First-principles data

Crystal & Functional & Shortest bond from adsorbate Zr to surface Al [Å] & Shortest bond from adsorbate Cl to surface Al [Å] & Longest Zr-C bond length within the adsorbate [Å] & Longest C-C bond length within the adsorbate [Å] & Zr-Cl bond length within the adsorbate [Å] \\
\hline
ZrCpCl adsorbed on Al-terminated D023-ZrAl3(110) & rev-vdW-DF2 & 2.87 & 2.37 & 2.54 & 1.43 & 2.59 \\